Simulation summary

Zr₃RuAl₃Si₂ in #189
functional: DFT-r2SCAN
free-carrier plasma energy without interband screening: 2.82 eV
lowest of the three principal unscreened plasma energies: 2.73 eV
lowest plasmon frequency: 17.87 eV
solar energy absorption of an opaque layer: 47 %
fraction of daylight transmitted by a 10-nm-thick film: 22 %
hyperbolic bandwidth: 0.00 eV

Ca3Cu3Si in C2/m
functional: DFT-r2SCAN
free-carrier plasma energy without interband screening: 3.27 eV
lowest of the three principal unscreened plasma energies: 2.09 eV
lowest plasmon frequency: 11.77 eV
Q_LSP (−ε′/ε″) at 633 nm: 0.74
solar energy absorption of an opaque layer: 38 %
fraction of daylight transmitted by a 10-nm-thick film: 41 %

ordered Hf₀.₅Zr₀.₅In in #123
functional: DFT-r2SCAN
free-carrier plasma energy without interband screening: 5.00 eV
lowest of the three principal unscreened plasma energies: 4.20 eV
lowest plasmon frequency: 14.20 eV
solar energy absorption of an opaque layer: 47 %
fraction of daylight transmitted by a 10-nm-thick film: 28 %
hyperbolic bandwidth: 0.00 eV

Zr₅Cu₄Zn in #123
functional: DFT-r2SCAN
free-carrier plasma energy without interband screening: 3.43 eV
lowest of the three principal unscreened plasma energies: 2.78 eV
lowest plasmon frequency: 14.05 eV
Q_LSP (−ε′/ε″) at 633 nm: 0.13
solar energy absorption of an opaque layer: 43 %
fraction of daylight transmitted by a 10-nm-thick film: 29 %

La₇BiSb₂N₂ in #139
functional: r2SCAN+rVV10
free-carrier plasma energy without interband screening: 3.27 eV
lowest of the three principal unscreened plasma energies: 1.61 eV
lowest plasmon frequency: 11.13 eV
solar energy absorption of an opaque layer: 54 %
fraction of daylight transmitted by a 10-nm-thick film: 53 %
hyperbolic bandwidth: 0.00 eV

SrMgCuSi₂ in #119
functional: DFT-r2SCAN
free-carrier plasma energy without interband screening: 4.31 eV
lowest of the three principal unscreened plasma energies: 3.97 eV
lowest plasmon frequency: 13.94 eV
solar energy absorption of an opaque layer: 53 %
fraction of daylight transmitted by a 10-nm-thick film: 33 %
hyperbolic bandwidth: 0.10 eV

Pd₂RhSe₄ in #2
functional: DFT-r2SCAN
free-carrier plasma energy without interband screening: 2.96 eV
lowest of the three principal unscreened plasma energies: 2.69 eV
lowest plasmon frequency: 20.25 eV
Q_LSP (−ε′/ε″) at 633 nm: 0.01
solar energy absorption of an opaque layer: 44 %
fraction of daylight transmitted by a 10-nm-thick film: 24 %

SrNiCuGe in #160
functional: DFT-r2SCAN
free-carrier plasma energy without interband screening: 4.85 eV
lowest of the three principal unscreened plasma energies: 1.38 eV
lowest plasmon frequency: 12.37 eV
Q_LSP (−ε′/ε″) at 633 nm: 0.55
solar energy absorption of an opaque layer: 43 %
fraction of daylight transmitted by a 10-nm-thick film: 50 %

ZrFe in #221
functional: DFT-r2SCAN
free-carrier plasma energy without interband screening: 3.83 eV
lowest plasmon frequency: 11.49 eV
solar energy absorption of an opaque layer: 41 %
fraction of daylight transmitted by a 10-nm-thick film: 19 %
average interband ε₂ between 800 and 2500 nm: 41

MnNiRhAl in #216
functional: DFT-r2SCAN
free-carrier plasma energy without interband screening: 5.60 eV
lowest plasmon frequency: 16.51 eV
Q_LSP (−ε′/ε″) at 633 nm: 0.09
solar energy absorption of an opaque layer: 44 %
fraction of daylight transmitted by a 10-nm-thick film: 33 %
average interband ε₂ between 800 and 2500 nm: 16

La₂Sn in #62
functional: DFT-r2SCAN
free-carrier plasma energy without interband screening: 1.83 eV
lowest of the three principal unscreened plasma energies: 1.74 eV
lowest plasmon frequency: 12.08 eV
Q_LSP (−ε′/ε″) at 633 nm: 0.03
solar energy absorption of an opaque layer: 45 %
fraction of daylight transmitted by a 10-nm-thick film: 26 %

Rh₃Cu₇ in #12
functional: DFT-r2SCAN
free-carrier plasma energy without interband screening: 3.83 eV
lowest of the three principal unscreened plasma energies: 3.04 eV
Q_LSP (−ε′/ε″) at 633 nm: 0.53
solar energy absorption of an opaque layer: 31 %
fraction of daylight transmitted by a 10-nm-thick film: 22 %
hyperbolic bandwidth: 0.00 eV

V5Mo3 in Cmmm
functional: DFT-r2SCAN
free-carrier plasma energy without interband screening: 6.71 eV
lowest of the three principal unscreened plasma energies: 6.47 eV
lowest plasmon frequency: 11.07 eV
Q_LSP (−ε′/ε″) at 633 nm: 0.08
solar energy absorption of an opaque layer: 34 %
fraction of daylight transmitted by a 10-nm-thick film: 16 %

MgAgAu₂ in #59
functional: DFT-r2SCAN
free-carrier plasma energy without interband screening: 7.64 eV
lowest of the three principal unscreened plasma energies: 7.20 eV
Q_LSP (−ε′/ε″) at 633 nm: 2.7
solar energy absorption of an opaque layer: 16 %
fraction of daylight transmitted by a 10-nm-thick film: 37 %
hyperbolic bandwidth: 0.00 eV

SrF in #70
functional: DFT-r2SCAN
free-carrier plasma energy without interband screening: 1.60 eV
lowest of the three principal unscreened plasma energies: 1.31 eV
lowest plasmon frequency: 2.89 eV
energy width of the transparent range above the plasmon: 0.96 eV
Q_LSP (−ε′/ε″) at 633 nm: 1.1
solar energy absorption of an opaque layer: 50 %

Hf2CoIr in P4/mmm
functional: DFT-r2SCAN
free-carrier plasma energy without interband screening: 4.23 eV
lowest of the three principal unscreened plasma energies: 1.90 eV
lowest plasmon frequency: 15.43 eV
solar energy absorption of an opaque layer: 47 %
fraction of daylight transmitted by a 10-nm-thick film: 29 %
hyperbolic bandwidth: 0.00 eV

Ti2Ni3Sn2 in R3m
functional: DFT-r2SCAN
free-carrier plasma energy without interband screening: 2.09 eV
lowest plasmon frequency: 15.55 eV
solar energy absorption of an opaque layer: 51 %
fraction of daylight transmitted by a 10-nm-thick film: 25 %
hyperbolic bandwidth: 0.00 eV
average interband ε₂ between 800 and 2500 nm: 26

Sr₂AgZnN in #11
functional: DFT-r2SCAN
free-carrier plasma energy without interband screening: 2.68 eV
lowest of the three principal unscreened plasma energies: 1.44 eV
lowest plasmon frequency: 9.62 eV
solar energy absorption of an opaque layer: 53 %
fraction of daylight transmitted by a 10-nm-thick film: 50 %
hyperbolic bandwidth: 0.25 eV

ScCoPdSn in #216
functional: DFT-r2SCAN
free-carrier plasma energy without interband screening: 3.05 eV
lowest plasmon frequency: 13.70 eV
solar energy absorption of an opaque layer: 49 %
fraction of daylight transmitted by a 10-nm-thick film: 26 %
average interband ε₂ between 800 and 2500 nm: 28

Sr₃Pt₄Sb₄ in #71
functional: r2SCAN+rVV10
free-carrier plasma energy without interband screening: 3.60 eV
lowest of the three principal unscreened plasma energies: 2.96 eV
lowest plasmon frequency: 13.50 eV
solar energy absorption of an opaque layer: 52 %
fraction of daylight transmitted by a 10-nm-thick film: 44 %
hyperbolic bandwidth: 0.00 eV

Hf₄ZnC₂S in #187
functional: DFT-r2SCAN
free-carrier plasma energy without interband screening: 3.65 eV
lowest of the three principal unscreened plasma energies: 1.73 eV
lowest plasmon frequency: 20.37 eV
Q_LSP (−ε′/ε″) at 633 nm: 0.06
solar energy absorption of an opaque layer: 49 %
fraction of daylight transmitted by a 10-nm-thick film: 38 %

Sc₆In₂ON in #225
functional: DFT-r2SCAN
free-carrier plasma energy without interband screening: 3.05 eV
lowest plasmon frequency: 0.67 eV
energy width of the transparent range above the plasmon: 0.00 eV
solar energy absorption of an opaque layer: 52 %
fraction of daylight transmitted by a 10-nm-thick film: 25 %
average interband ε₂ between 800 and 2500 nm: 9.5

SrAgZnSn2 in I-4m2
functional: DFT-r2SCAN
free-carrier plasma energy without interband screening: 4.50 eV
lowest of the three principal unscreened plasma energies: 3.83 eV
lowest plasmon frequency: 12.09 eV
solar energy absorption of an opaque layer: 47 %
fraction of daylight transmitted by a 10-nm-thick film: 24 %
hyperbolic bandwidth: 0.00 eV

Mg3Pd2PtZn3 in P-62m
functional: DFT-r2SCAN
free-carrier plasma energy without interband screening: 6.04 eV
lowest of the three principal unscreened plasma energies: 5.48 eV
lowest plasmon frequency: 12.28 eV
Q_LSP (−ε′/ε″) at 633 nm: 0.91
solar energy absorption of an opaque layer: 30 %
fraction of daylight transmitted by a 10-nm-thick film: 39 %